First-principles data

With r2SCAN+SOC, we obtain for S incorporated on the Te sublattice (site 1 of 2) in monoclinic Sc5BiTe4 (space group C2/m) (1 in 12) a near-Fermi-level density of states (DOS, window half-width ≈ 0.4 eV) of 0.577 states/eV per atom.

With HSE06, we obtain for cubic BaSrIn (space group F-43m) a calculated energy gap of 0.00 eV.

With BLYP, we obtain for the (101) surface of Ta5RhPt4 (space group P4/mmm) (11.1 Å film) a near-Fermi-level density of states (DOS, window half-width ≈ 0.2 eV) of 0.874 states/eV per atom.

Calculations on Pt8Te (space group I4/mmm) with PBEsol yield a near-Fermi-level density of states (DOS, window half-width ≈ 0.2 eV) of 0.927 states/eV per atom, a GH of 55.44 GPa, a Hill-averaged Young's modulus of 154.8 GPa, a single-crystal elastic constant C11 of 328.6 GPa, a single-crystal elastic constant C12 of 192.1 GPa and a single-crystal elastic constant C13 of 226.7 GPa.

Calculations on tetragonal MgHf2Zr (space group P4mm) with r2SCAN+SOC yield a near-Fermi-level density of states (DOS, window half-width ≈ 0.4 eV) of 0.876 states/eV per atom.

With optB88-vdW, we obtain for Au incorporated on the Ag sublattice (site 1 of 3) in orthorhombic Ag5In3 (space group Cmmm) (1 in 20) a near-Fermi-level density of states (DOS, window half-width ≈ 0.4 eV) of 0.320 states/eV per atom.

Calculations on the (10-10) surface plane of hexagonal YAgSn (space group P63mc) (12.1 Å film) with r2SCAN yield a work function φ of 4.52 eV.

Calculations on the (001) surface plane of orthorhombic ScGe3 (space group Cmcm) (3.8 Å film) with r2SCAN+SOC (remark: doubtful: it includes the strain energy of another functional's geometry) yield a γ_surf of 0.89 J m⁻².

Calculations on a neutral vacant S site (site 1 of 4) in trigonal Cd5ZnS4Se2 (space group P3m1) (36-atom cell) with HSE06 yield a calculated maximum gap around the Fermi energy of 1.716 eV and a calculated E_LUMO − E_HOMO of 1.716 eV.

With r2SCAN, we obtain for neutral Sn on the Ni site in cubic Y12Ni6Sn (space group Im-3) (38-atom cell) an average outward displacement of the defect's nearest neighbors of 0.165 Å and a max. displacement of host atoms of 0.359 Å.

With HSE06, we obtain for cubic TiMnIrZn (space group F-43m) (remark: doubtful: it includes the strain energy of another functional's geometry) a heat of formation of -0.54 eV per atom.

Calculations on the (010) surface of Sn2Ge3Se4Te (space group Cm) (4.1 Å film) with HSE06 yield an electron affinity (EA) of 3.66 eV.

With HSE06, we obtain for a neutral vacant Ge site (site 3 of 4) in orthorhombic ordered Sn0.125Ge0.75Si0.125 (space group Amm2) (32-atom cell, from the pure elements) (remark: doubtful: it includes the strain energy of another functional's geometry) an E_form of 3.30 eV.

Calculations on tetragonal HfZrBi (space group I4mm) with HSEsol+SOC yield a near-Fermi-level density of states (DOS, window half-width ≈ 0.2 eV) of 0.756 states/eV per atom and an average Fermi velocity of 3.002 10⁵ m/s.

Calculations on Hg incorporated on the Cd sublattice in tetragonal K2NaCdF6 (space group I4/m) (1 in 4) with LDA yield a near-Fermi-level density of states (DOS, window half-width ≈ 0.4 eV) of 0.546 states/eV per atom.

With HSE06, we obtain for a neutral vacant O site (site 1 of 3) in langasite-type Pb3Mn3P2TeO14 (46-atom cell) (remark: not the ground state) a calculated maximum gap around the Fermi energy of 3.550 eV, a calculated E_LUMO − E_HOMO of 3.550 eV, a total magnetic moment per cell of 30 μB and a largest local spin magnetic moment μ_spin of 4.286 μB.

Calculations on a neutral Ca interstitial in alpha-CaB2H8 (space group Fddd) (44-atom cell) with r2SCAN (remark: doubtful) yield a total magnetic moment per cell of 0.444 μB and a largest local spin magnetic moment μ_spin of 0.062 μB.

With r2SCAN+D3(BJ), we obtain for a neutral vacant Se site in a sheet of ordered GaTe0.5Se0.5 (32-atom cell, from the pure elements) (remark: doubtful: it includes the strain energy of another functional's geometry) an E_form of 3.09 eV.

Calculations on a neutral N interstitial in PtPd5 (space group C2/m) (36-atom cell) with optB88-vdW yield a near-Fermi-level density of states (DOS, window half-width ≈ 0.4 eV) of 1.485 states/eV per atom.

With r2SCAN, we obtain for orthorhombic Bi3TaO7 (space group C2221) a cell length a of 7.870 Å, a length of lattice vector b of 10.93 Å and a cell length c of 7.612 Å.

With r2SCAN, we obtain for S substituting for P (site 4 of 4) in Ge4RuP4 (space group P1) (1 in 16) a cell length a of 5.096 Å, a length of lattice vector b of 5.786 Å, a cell length c of 6.355 Å, a mean distance between the dopant and its 4 nearest neighbours of 2.449 Å and a relative change in volume per atom of 0.669 %.

Calculations on hexagonal Ti4AgC3 (space group P63/mmc) with PBEsol yield a single-crystal elastic constant C33 of 307.3 GPa, a single-crystal elastic constant C44 of 59.91 GPa and a Poisson's ratio (Hill) of 0.275.

Calculations on scheelite SrWO4 (space group I41/a) with HSE06 yield an average volume per atom of 14.8 Å³/atom.

With r2SCAN+SOC, we obtain for the (100) surface plane of monoclinic Zr2Ta2WC5 (space group C2/m) (9.2 Å film) a work function φ of 4.27 eV.